Calculated properties

[r2SCAN on r2SCAN+rVV10 geometries] hydroxylated (111) surface of bixbyite-type Y₂O₃ with a bridging OH coverage of 3.1 nm⁻², C atom (in C6H6N; bonded to N and 2 C, and to Y of the surface) of the adsorbed product of the step OH* + aniline → NHPh* + H2O, surface coverage 0.52 nm⁻² (remark: the product may have lower forms): ground-state Bader charge of C = 0.54 e, net Bader charge of the core-ionized carbon atom, core-hole charge included = -0.77 e, number of electrons gained by the adsorbate on core-hole formation from Bader analysis, which overestimates the charge transfer = 0.19